Simulation summary

OH-terminated α-cristobalite SiO₂(101) with 4.9 single Si-OH groups per nm², band of the C-H stretch of CH bonded to two C and Hf (5 modes per cell) at the reacting site before the step O-Hf(C5H5)(NMe2)(OH)* + H2O → O-Hf(C5H5)(OH)2* + HNMe2 (earlier: HfCp(NMe2)3 binds at O-H and loses NMe2 as HNMe2, then H2O replaces the grafted group's NMe2 with OH, releasing HNMe2), supercell cross-section 1.6 nm² / rev-vdW-DF2 / bond length averaged over the stretching bonds 1.090 Å